a-SiO2 (4.1 OH/nm²), bis(ethylcyclopentadienyl)ruthenium adsorbed on a full inhibitor layer of (dimethylamino)dimethyl(3,3,3-trifluoropropyl)silane (bound by SiMe2(C2H4CF3)(NMe2) + H* → SiC5H10F3* + C2H7N; 2.1 per nm²), supercell area of 1.45 nm² by r2SCAN+rVV10 (remark: one patch of a glass that a learned potential made; the slab has a lower form) => minimum H(molecule)–F(inhibitor) distance 2.42 Å, height of the precursor's Ru relative to the undisturbed layer's topmost non-H atom -0.6 Å, net Bader charge on the adsorbed molecule 0.04 e